Li18CaMg2Hf6Zr6N24 (No. 164) by HSE => theoretical smallest direct band-gap energy Eg,dir 2.74 eV, theoretical band-gap energy (incl. SOC) 1.96 eV
LiMgGeO2(BO3) (No. 55) by HSE => theoretical smallest direct band-gap energy Eg,dir 5.77 eV